First-principles data

Within r2SCAN with HSE06 band edges, lanthanum-site zirconium (Zr_La) in monoclinic lanthanum monosilicate in No. 15 (Wyckoff site 8f, x = 0.15, y = 0.12, z = 0.83) is found to have a ZPL (h⁺ capture at q = 0) of 5.34 eV, a Franck-Condon shift dFC for capture of a hole by a center of charge 0 of 1.08 eV, a ⟨ħω⟩ (h⁺ capture, initial q = 0) of 68 meV, a lower bound on the HR factor for hole capture at charge 0 of 16.0, a classical activation energy for non-radiative capture of a hole by the defect with charge 0 of 4.18 eV and a PL band maximum ħω_max for radiative capture of a VBM hole in charge state 0 of 4.26 eV.
Within r2SCAN+rVV10 with HSE06 band edges, O on Se's site in SiSe2 in I-42d is found to have a ZPL (h⁺ capture at q = -2) of 2.92 eV, a Franck-Condon shift dFC for capture of a hole by a center of charge -2 of 0.59 eV, a ⟨ħω⟩ (h⁺ capture, initial q = -2) of 25 meV, a lower bound on the HR factor for hole capture at charge -2 of 23.9, a classical activation energy for non-radiative capture of a hole by the defect with charge -2 of 2.27 eV and a PL band maximum ħω_max for radiative capture of a VBM hole in charge state -2 of 2.32 eV.
Nitrogen-site carbon (C_N) in cubic Ga3AlN4 in No. 215 was studied in r2SCAN with HSE06 band edges (remark: further charges may be stable), where its no-phonon line energy for electron trapping by the defect in charge state 0 equals 2.36 eV, its lattice relaxation energy for electron capture by the 0 charge state equals 0.51 eV, its avg. phonon energy (e⁻ capture at q = 0) equals 71 meV, its Huang–Rhys factor (lower bound) for electron capture in the 0 charge state equals 7.2, its classical barrier for nonradiative electron capture in the 0 charge state equals 1.66 eV and its PL band maximum ħω_max for radiative capture of a CBM electron in charge state 0 equals 1.84 eV.
Interstitial Li in Pd(IO3)2 in Pbca was studied in r2SCAN+rVV10 with HSE06 band edges (remark: further charges may be stable), where its ZPL (h⁺ capture at q = 0) equals 2.11 eV, its Franck-Condon shift dFC for capture of a hole by a center of charge 0 equals 0.56 eV, its ⟨ħω⟩ (h⁺ capture, initial q = 0) equals 71 meV, its lower bound on the HR factor for hole capture at charge 0 equals 8.0, its classical activation energy for non-radiative capture of a hole by the defect with charge 0 equals 1.06 eV and its PL band maximum ħω_max for radiative capture of a VBM hole in charge state 0 equals 1.55 eV.
Within r2SCAN with HSE06 band edges, O vacancy in cubic La2O3 in Ia-3 is found to have a ZPL (h⁺ capture at q = +1) of 2.97 eV, a Franck-Condon shift dFC for capture of a hole by a center of charge +1 of 0.67 eV, a ⟨ħω⟩ (h⁺ capture, initial q = +1) of 50 meV, a lower bound on the HR factor for hole capture at charge +1 of 13.3, a classical activation energy for non-radiative capture of a hole by the defect with charge +1 of 1.99 eV and a PL band maximum ħω_max for radiative capture of a VBM hole in charge state +1 of 2.30 eV.
Within HSE06, Sn on Te's site in α-TeO2 in P41212 (remark: further charges may be stable) is found to have a ZPL (h⁺ capture at q = -1) of 2.34 eV, a Franck-Condon shift dFC for capture of a hole by a center of charge -1 of 1.13 eV, a ⟨ħω⟩ (h⁺ capture, initial q = -1) of 53 meV, a lower bound on the HR factor for hole capture at charge -1 of 21.3, a classical activation energy for non-radiative capture of a hole by the defect with charge -1 of 0.32 eV and a PL band maximum ħω_max for radiative capture of a VBM hole in charge state -1 of 1.21 eV.
Within r2SCAN with HSE06 band edges, a chlorine-site vacancy (V_Cl) in monoclinic Tm4O4(BO3)Cl in No. 14 (remark: further charges may be stable) is found to have a ZPL (h⁺ capture at q = 0) of 4.78 eV, a Franck-Condon shift dFC for capture of a hole by a center of charge 0 of 1.01 eV, a ⟨ħω⟩ (h⁺ capture, initial q = 0) of 48 meV, a lower bound on the HR factor for hole capture at charge 0 of 21.1, a classical activation energy for non-radiative capture of a hole by the defect with charge 0 of 3.51 eV and a PL band maximum ħω_max for radiative capture of a VBM hole in charge state 0 of 3.77 eV.
Within r2SCAN with HSE06 band edges, Y on Ga's site in Y3Ga5O12 in Ia-3d (site 16a at 0 0 0) is found to have a no-phonon line energy for electron trapping by the defect in charge state +1 of 4.55 eV, a lattice relaxation energy for electron capture by the +1 charge state of 1.28 eV, an avg. phonon energy (e⁻ capture at q = +1) of 54 meV, a Huang–Rhys factor (lower bound) for electron capture in the +1 charge state of 23.5, a classical barrier for nonradiative electron capture in the +1 charge state of 2.09 eV and a PL band maximum ħω_max for radiative capture of a CBM electron in charge state +1 of 3.27 eV.